First-principles data

GdYI₆ (C2) was studied in r²SCAN+rVV10, where its electrons per atom (filled shells, Gd 5d) equals 1.8, its electrons per atom (filled shells, Gd 4f) equals 7.1, its band centre from the valence band top (filled shells, Gd 4f) equals -4.55 eV, its electrons per atom (filled shells, Y 4d) equals 1.8, its electrons per atom (filled shells, I 5p) equals 5.3 and its band centre from the valence band top (filled shells, I 5p) equals -1.40 eV.